- a-InGaO (In:Ga = 1:1), O atom (bonded to 3 Ga; 2.00 Å from the defect) at an O vacancy (charge +2; the missing O was bonded to 3 Ga; nearest metals Ga at 2.0 Å, Ga at 2.2 Å, Ga at 2.3 Å, Ga at 3.2 Å and In at 3.5 Å): r2SCAN meta-GGA (remark: not checked against measurements; a learned potential made the glass; without the cell's charged background, about 0.2 eV higher per unit of positive charge; with the core hole its sign may differ) initial-state O 1s binding-energy shift (relative to its element's mean in the defect-free film) 0.56 eV, initial-state O 1s binding-energy shift (relative to the same atom without the defect) 0.22 eV
- a-GaZnO (Ga:Zn = 1:2), O atom (bonded to 1 Ga and 2 Zn; 3.08 Å from the defect) at interstitial H (charge -1; as H on metal; nearest metals Ga at 1.6 Å, Zn at 2.9 Å, Zn at 3.1 Å, Ga at 3.2 Å and Zn at 3.4 Å): r2SCAN meta-GGA (remark: not checked against measurements; a learned potential made the glass; usually not the lowest form at this charge; without the cell's charged background, about 0.2 eV higher per unit of positive charge; with the core hole its sign may differ) initial-state O 1s binding-energy shift (relative to its element's mean in the defect-free film) 0.12 eV, initial-state O 1s binding-energy shift (relative to the same atom without the defect) 0.02 eV
- In2O3 in the amorphous state, O atom (bonded to 4 In; 2.74 Å from the defect) at an O vacancy holding two H (charge +2; as one H on metal and a hydroxyl; the missing O was bonded to 4 In; nearest metals In at 2.0 Å, In at 2.3 Å, In at 2.4 Å, In at 2.9 Å and In at 4.0 Å): r2SCAN meta-GGA (remark: not checked against measurements; a learned potential made the glass; without the cell's charged background, about 0.2 eV higher per unit of positive charge; with the core hole its sign may differ) initial-state O 1s binding-energy shift (relative to its element's mean in the defect-free film) 0.93 eV, initial-state O 1s binding-energy shift (relative to the same atom without the defect) 0.19 eV
- amorphous In-Ga-Zn-O (In:Ga:Zn = 1:1:2), O atom (bonded to 1 In, 1 Ga and 1 Zn; 3.59 Å from the defect) at an O vacancy (charge 0; the missing O was bonded to 1 Ga and 2 Zn; nearest metals Zn at 1.6 Å, Ga at 1.6 Å, Zn at 2.1 Å, Zn at 3.3 Å and Ga at 3.3 Å): r2SCAN meta-GGA (remark: not checked against measurements; a learned potential made the glass; includes a lasting rearrangement of the glass; with the core hole its sign may differ) initial-state O 1s binding-energy shift (relative to its element's mean in the defect-free film) -0.03 eV, initial-state O 1s binding-energy shift (relative to the same atom without the defect) -0.25 eV
- amorphous In-Ga-Zn oxide (In:Ga:Zn = 2:1:1), O atom (bonded to 3 In and 1 Ga; 3.21 Å from the defect) at an O vacancy (charge 0; the missing O was bonded to 3 In and 1 Zn; nearest metals In at 1.8 Å, Zn at 2.1 Å, In at 2.3 Å, In at 2.3 Å and Ga at 3.3 Å): r2SCAN meta-GGA (remark: not checked against measurements; a learned potential made the glass; with the core hole its sign may differ) initial-state O 1s binding-energy shift (relative to its element's mean in the defect-free film) 0.24 eV, initial-state O 1s binding-energy shift (relative to the same atom without the defect) 0.05 eV
- a-InGaO (In:Ga = 1:2), O atom (bonded to 3 Ga; 3.17 Å from the defect) at interstitial H (charge +1; as a hydroxyl; nearest metals Ga at 2.5 Å, Ga at 2.6 Å, Ga at 2.8 Å, Ga at 2.9 Å and In at 3.1 Å): r2SCAN meta-GGA (remark: not checked against measurements; a learned potential made the glass; includes a lasting rearrangement of the glass; without the cell's charged background, about 0.2 eV higher per unit of positive charge; with the core hole its sign may differ) initial-state O 1s binding-energy shift (relative to its element's mean in the defect-free film) 0.25 eV, initial-state O 1s binding-energy shift (relative to the same atom without the defect) -0.04 eV
- InGaZnO4 in the amorphous state, O atom (bonded to 1 In, 1 Ga and 1 Zn; 3.07 Å from the defect) at an O vacancy with one H 2.2 Å away (charge -1; as H on metal; the missing O was bonded to 1 Ga and 2 Zn; the metals nearest to the vacant site are Zn at 1.6 Å, Ga at 1.7 Å, Zn at 1.7 Å, Zn at 2.7 Å and Zn at 3.3 Å): r2SCAN meta-GGA (remark: not checked against measurements; a learned potential made the glass; it may ionize in a larger cell; metals trap two of the electrons, and in HSE06 such forms are almost never as stable as charge +1; without the cell's charged background, about 0.2 eV higher per unit of positive charge; with the core hole its sign may differ) initial-state O 1s binding-energy shift (relative to its element's mean in the defect-free film) -0.42 eV, initial-state O 1s binding-energy shift (relative to the same atom without the defect) 0.31 eV
- a-InGaO (In:Ga = 1:5), O atom (bonded to 3 Ga; 3.05 Å from the defect) at an O vacancy holding one H (charge +1; as H on metal; the missing O was bonded to 4 Ga; nearest metals Ga at 1.9 Å, Ga at 2.2 Å, Ga at 2.3 Å, Ga at 2.5 Å and Ga at 3.3 Å): r2SCAN meta-GGA (remark: not checked against measurements; a learned potential made the glass; without the cell's charged background, about 0.2 eV higher per unit of positive charge; with the core hole its sign may differ) initial-state O 1s binding-energy shift (relative to its element's mean in the defect-free film) -0.12 eV, initial-state O 1s binding-energy shift (relative to the same atom without the defect) -0.06 eV